Simulation summary

With r²SCAN, we obtain for a Si substitutional on Al (Si(Al)) in AlB2 (space group P6/mmm) (1 in every 8 substituted) an energy of substitution of 2.27 eV. Calculations on an ultrathin sheet of Ni5AlSe2 (space group I4/mmm) (1L) with LDA yield an electronic density of states near the Fermi level (within about 0.2 eV) of 0.459 states/eV per atom. With GGA-PBEsol, we obtain for a (10-10)-oriented film of YPt2Sn (around 12 angstroms thick, outermost platinum swapped out for palladium) an electronic density of states near the Fermi level (within about 0.2 eV) of 0.387 states/eV per atom. With HSE, we obtain for a neutral F vacancy (7-fold site) in Pb7F12Cl2 (space group P-6) (42-atom cell) (remark: doubtful: the result may have an error that comes from the set-up or the analysis) an average displacement of first-nearest-neighbor atoms away from the defect site of -0.019 angstrom. With mBEEF, we obtain for PtAgBi2 (10-10) (space group P-3m1) (d_slab = 11.5 Å) an E_vac − EF of 4.27 eV. With r2SCAN+D3(BJ)-ATM, we obtain for La2InGa (110) (space group Fm-3m) (d_slab = 10.8 Å) an E_surf of 0.96 J/m². Calculations on a (100)-oriented film of TiMo2Al2 (roughly 10 angstroms thick, using the ordered phase's crystallographic axes, outermost aluminum atoms replaced by cobalt) with GGA-PBEsol yield an electronic density of states near the Fermi level (within about 0.2 eV) of 1.008 states/eV per atom, a spin polarisation in the vicinity of the Fermi level of -11.99 % and a largest single-site spin moment (m_max) of 1.189 μ_B. Calculations on Pb4Sn4Te5Se3 (space group Cm) with PBE0 yield a calculated band-gap energy of 1.41 eV. With r²SCAN, we obtain for HgPbSn4TeSSe4 (space group Cmmm) a ρ_calc of 6.834 g/cm³, an average nearest-neighbor distance of 2.909 angstrom, a unit-cell parameter a of 5.930 angstrom, a lattice parameter b of 18.21 angstrom, a cell parameter along the c axis of 6.111 angstrom and a mean bond length at the Pb site for 6-fold coordination of 3.045 angstrom. With r2SCAN+rVV10, we obtain for a Ga substitutional on Pt (Ga(Pt)) (site 2 of 5) in NbPt12Zn3 (space group P4/mmm) (1 in every 24 substituted) an electronic density of states near the Fermi level (within about 0.4 eV) of 0.565 states/eV per atom. Calculations on Rh4NiZn (010) (space group C2/m) (d_slab = 3.9 Å) with BLYP+SOC yield a total magnetic moment per atom of 0.28 μB/atom. With SCAN+rVV10, we obtain for the (11-20) surface of KN3 (space group R-3m) (8.3 Å film) (remark: doubtful: it includes the strain energy of another functional's geometry) an E_surf of 0.22 J/m². Calculations on La3AuGa3Ge2 (10-10) (space group P-62m) (d_slab = 18.9 Å) with GGA-PBEsol yield an electronic density of states near the Fermi level (within about 0.2 eV) of 0.469 states/eV per atom. With r²SCAN, we obtain for Zr3Se4 (space group P-1) a unit-cell parameter a of 3.692 angstrom, a lattice parameter b of 6.736 angstrom, a cell parameter along the c axis of 7.450 angstrom, a ρ_calc of 6.125 g/cm³, an average nearest-neighbor distance of 2.706 angstrom and a mean bond length at the Zr site for 6-fold coordination of 2.756 angstrom. With GGA-PBEsol, we obtain for KLiS (100) (space group P4/nmm) (d_slab = 8.5 Å) a calculated band-gap energy of 2.42 eV. With r²SCAN, we obtain for a (10-11)-oriented film of RuRh (approximately 9 Å in thickness, {20-21}-oriented with respect to the parent hexagonal axes) an E_vac − EF of 4.66 eV. Calculations on a Na substitutional on Al (Na(Al)) in tetragonal Pt3Al (space group P4/mbm) (1 in every 8 substituted) with rev-vdW-DF2 (remark: doubtful: it includes the strain energy of another functional's geometry) yield an energy of substitution of 2.99 eV. Calculations on Sc4N2Se3 (010) (space group C2/m) (d_slab = 3.7 Å) with HSEsol yield a calculated min. direct gap of 3.577 eV. Calculations on Zr3Zn4In2 (010) (space group C2/m) (d_slab = 8.8 Å) with vdW-DF-C09 yield an E_vac − EF of 4.06 eV. Calculations on the (110) surface of Rh3NiGa2 (space group P4/mmm) (4.2 Å film) with r²SCAN yield a calculated band-gap energy of 0.00 eV. Calculations on the (100) surface of Hf5CN4 (space group C2/m) (4.6 Å film) with r2SCAN+SOC yield an E_vac − EF of 4.30 eV. Calculations on a neutral vacant Cl site (Va(Cl)) in matlockite-type CaFCl (+1.2% biaxial strain in the (001) plane, 24-atom supercell) with GGA-PBEsol yield an average displacement of first-nearest-neighbor atoms away from the defect site of -0.021 angstrom and a largest displacement of a host atom of 0.060 angstrom. With HSE, we obtain for K3BiO4 (110) (space group P-1) (d_slab = 7.6 Å) an electron affinity of 2.45 eV. Calculations on a Bi substitutional on Pb (Bi(Pb)) (site 3 of 5) in Pb5SnS2Te4 (space group Pm) (1 in every 10 substituted) with r²SCAN yield a unit-cell parameter a of 7.705 angstrom, a lattice parameter b of 4.507 angstrom, a cell parameter along the c axis of 10.97 angstrom, an average bond length at the dopant site (6 nearest neighbors) of 3.107 angstrom and a relative change in mean atomic volume of -0.671 %. Calculations on TiPd2 (001) (space group I4/mmm) (d_slab = 8.6 Å) with r2SCAN+SOC yield a calculated band-gap energy of 0.00 eV. With rVV10, we obtain for an Ir substitutional on Co (Ir(Co)) (14-fold site) in Fe6Co3Pt2Ni (space group P4mm) (doped with 16.7% iridium) an electronic density of states near the Fermi level (within about 0.4 eV) of 1.061 states/eV per atom, a spin polarisation in the vicinity of the Fermi level of -36.56 %, a total spin magnetic moment of the cell of 42.36 μ_B and a largest single-site spin moment (m_max) of 2.777 μ_B. With r2SCAN+D3(BJ), we obtain for AlPS4 (space group C2/m) a calculated widest DOS gap near the Fermi level EF of 2.318 eV and a calculated gap between the highest occupied and lowest unoccupied levels of 2.318 eV. With MS0, we obtain for a neutral vacant Bi site (Va(Bi)) (site 2 of 3) in Bi3SbSTe5 (space group Cm) (relative to the pure elements, supercell of 30 atoms) (remark: doubtful: it includes the strain energy of another functional's geometry) a defect formation enthalpy ΔHf of 2.77 eV. With OFR2, we obtain for UOTe (space group P4/nmm) a largest single-site spin moment (m_max) of 2.001 μ_B. When UOTe (P4/nmm) is measured, the ordered moment is 2.1 μB (for U, neutron diffraction). With r²SCAN, we obtain for a Co substitutional on Zn (Co(Zn)) in ZnO (1 in every 24 substituted) a total spin magnetic moment of the cell of 3 μ_B and a largest single-site spin moment (m_max) of 2.510 μ_B. With r²SCAN, we obtain for BaSrAu2Sn2 (space group Imm2) (remark: doubtful: it includes the strain energy of another functional's geometry) an energy relative to the composition-weighted average of BaAuSn and SrAuSn in their P63/mmc forms of 15.33 meV/atom. Calculations on ThRh2B2C (space group I4/mmm) with MS-B86bl yield an electronic density of states near the Fermi level (within about 0.2 eV) of 0.188 states/eV per atom.